According to r2SCAN+rVV10, a wurtzite Al0.67Sc0.33N(0001) capacitor with short-circuited Ir(111) electrodes (8 cation planes thick, ordered alloy with zigzag chains of the rarer cation, fcc Ir strained to fit the film, abrupt single-domain model, polarized from bottom to top, with one N moved from the film's outermost layer into the electrode at the top interface, one per 55 Å², neutral cell, planes counted from the interface that the polarization points away from) (remark: not checked against measurements) has a band shift ΔE in cation layer 7 (defective minus pristine, Fermi levels aligned) of -0.25 eV and a band shift ΔE in cation layer 8 (defective minus pristine, Fermi levels aligned) of -0.24 eV.